| Crystal | Space group | Case | Method | Result |
|---|---|---|---|---|
| LuHf2ZrN5 | Cmcm | (001) surface | DFT (r2SCAN) | surface energy 1.73 J/m² |
| La4O4TeSe | P-3m1 | - | DFT (r2SCAN) | theoretical least direct gap 1.57 eV |